Simulation summary

Formula; Symmetry; Functional; Result
Pd5Ag2Sn; I4/mmm; r2SCAN meta-GGA; "mass density 11.23 g/cm3; ΔE vs. competing phases -9 meV/atom; E_coh per atom 3.98 eV atom⁻¹; Fermi-level density of states 0.16 per eV per atom"
K5BiO5; C2; r2SCAN meta-GGA; ΔHf -1.4 eV atom⁻¹
AuGaTeS; Cc; r2SCAN+rVV10; mean atomic volume 25 Å^3/atom
PdTlPb; Fmmm; r2SCAN, intrinsic part, bands filled at 300 K; "r2SCAN spin Hall conductivity with spin polarization parallel to the spin current 86 ħ/e S/cm; spin Hall conductivity (r2SCAN) 481 ħ/e S/cm"